Calculated properties

With r²SCAN, we obtain for a neutral Si vacancy in NiSi2 [I4/mcm] (under +0.8% of biaxial strain in the (001) plane, 24-atom cell, Si-rich) an E_form of -0.14 eV.
With PET-MAD-S 1.6 (machine-learned potential), we obtain for a neutral molybdenum-site vacancy (V_Mo) in TaW2Mo2N5 [P-6m2, hexagonal] (pure-element reservoirs, 40-atom supercell) an E_form of -1.13 eV.
Calculations on a neutral Co-on-Ni antisite in FeCo2NiB2 [Cm] (36-atom cell, from the pure elements) with r²SCAN (remark: doubtful: it includes the strain energy of another functional's geometry) yield an E_form of -0.17 eV.
With revPBE+D3(BJ), we obtain for a neutral silicon-on-germanium antisite (Si_Ge) (site 2 of 2) in SnGeSiN4 [Pm, monoclinic] (pure-element reservoirs, 28-atom supercell) (remark: doubtful: it includes the strain energy of another functional's geometry) an E_form of -2.61 eV.
With r²SCAN, we obtain for a neutral lead-site vacancy (V_Pb) in SnPbTe2 [P4/nmm, tetragonal] (pure-element reservoirs, 32-atom supercell) (remark: doubtful: it includes the strain energy of another functional's geometry) an E_form of 1.23 eV.
With r2SCAN+rVV10, we obtain for a neutral yttrium-site vacancy (V_Y) (4-fold site) in LaY2LuO6 [Pm, monoclinic] (pure-element reservoirs, 30-atom supercell) (remark: doubtful: it includes the strain energy of another functional's geometry) an E_form of 13.03 eV.
Calculations on a neutral platinum-site vacancy (V_Pt) (10-fold site) in NbPt2Si3 [Pmc21, orthorhombic] (pure-element reservoirs, 24-atom supercell) with PET-OMat-S (machine-learned potential) yield an E_form of 2.25 eV.
Calculations on a neutral carbon-site vacancy (V_C) in ZrTaC2 [R-3m, rhombohedral] (pure-element reservoirs, 28-atom supercell) with GGA-PBEsol yield an E_form of 0.75 eV.